With rev-vdW-DF2, we obtain for Sc(CH₃C(O)CHC(CH₂)O)(ads) on Al₃Sc(111) (Al/Sc-terminated) a shortest Sc–Al bond length between adsorbate and surface of 2.75 Å, a shortest bond from adsorbate Sc to surface Sc of 3.34 Å, a shortest C–Sc bond length between adsorbate and surface of 2.60 Å, a shortest O–Sc bond length between adsorbate and surface of 2.21 Å, a length of the longest C-C bond within the adsorbed species of 1.50 Å and a longest intra-adsorbate Sc-O bond length of 2.04 Å.